Calculated properties

- TiS on CdZnTe2(001): DFT (r2SCAN) energy per unit interface area 0.77 J/m²
- ZrO2 covered by Re3Zr: DFT (r2SCAN) (remark: a learned potential made the glass; this method failed a lab check: effective work function on HfO₂) eWF 3.911 eV
- C(001) (diamond structure) covered by CuZn(110): r2SCAN+rVV10 interfacial spacing d 1.86 Å
- Nb(110) on an orthorhombic CsPbBr3(010) substrate: r2SCAN+rVV10 (remark: this method failed a lab check: work of separation) W_sep 1.67 J/m²
- HfO2 covered by Sc3Mo: DFT (r2SCAN) (remark: a learned potential made the glass; this method failed a lab check: effective work function on HfO₂) eWF 3.334 eV
- BiScO3(010) on InP(110): r2SCAN+rVV10 with HSE06 band edges band offset VBM(BiScO3) − VBM(InP) -2.11 eV, band offset CBM(BiScO3) − CBM(InP) 0.09 eV
- C in place of Ge or Si at the interface of Ti5Si3(0001) on Si0.5Ge0.5(111), 1.88×10¹⁴ per cm²: hybrid DFT (HSE06) (remark: another sort of site lies lower; a lone dopant may differ; an idealized interface; the same calculation in r2SCAN failed its lab check) Schottky barrier height change for electrons relative to the clean interface -0.09 eV
- In2Si2O7(010) on a BaAu2P4(001) substrate: r2SCAN+rVV10 shortest nearest-neighbour distance across the interface 1.69 Å
- PdSn/β-Ga2O3(001) interface: r2SCAN with HSE06 band edges (remark: this method failed its lab check) n-type Schottky barrier 1.37 eV, p-type Schottky barrier 2.81 eV
- Ge→In substitution at the NiGe(010)/Ge(001) junction interface, 1.55×10¹⁴ cm⁻²: DFT (r2SCAN) (remark: an idealized interface; this method failed its lab check) ΔE vs. main interface site (Ge site, Ge interior) 0.84 eV, energy change on moving the dopant from the main interface site to the Ge lattice site in the seventh atomic layer on the Ge side 0.80 eV, substitutional impurity energy in the third atomic plane of germanium, referenced to the principal interface site 0.60 eV, substitutional impurity energy in the first atomic plane of germanium, referenced to the principal interfacial site 0.00 eV, energy to move the dopant from the main interface site to the Ge site in the third atomic layer of NiGe 0.12 eV, substitutional impurity energy on the germanium site in the bulk region of NiGe, referenced to the principal interface site 0.27 eV
- amorphous Nb0.6Al0.4O2.1 on GaN: dielectric-dependent PBE0 (remark: a learned potential made the glass) calculated Eg,ins 5.628 eV
- amorphous Sn0.8Hf0.2O2 on 4H-SiC: r2SCAN with hybrid band edges (remark: a learned potential made the glass) hole tunneling barrier 2.307 eV
- hexagonal CdSe(10-10) on cubic ZrO2(111): r2SCAN+rVV10 with HSE06 band edges band offset VBM(CdSe) − VBM(ZrO2) 2.37 eV, band offset CBM(CdSe) − CBM(ZrO2) -1.16 eV
- I-42d ZnGeP2(110) on I-42d ZnSiAs2(110): r2SCAN+rVV10 with dielectric-dependent hybrid r2SCAN band edges (remark: not checked against measurements) band offset VBM(ZnGeP2) − VBM(ZnSiAs2) -0.21 eV, band offset CBM(ZnGeP2) − CBM(ZnSiAs2) -0.10 eV
- ZrC(100)/cubic ZnS(100): r2SCAN+rVV10 with HSE06 band edges (remark: this method failed a lab check: a barrier's change between two metals on one substrate) n-type Schottky barrier 2.08 eV, p-type Schottky barrier 1.33 eV
- Cmcm ZrSi2(010) on F-43m CdSe(110): r2SCAN+rVV10 with HSE06 band edges (remark: this method failed a lab check: a barrier's change between two metals on one substrate) n-type Schottky barrier -0.15 eV, p-type Schottky barrier 1.54 eV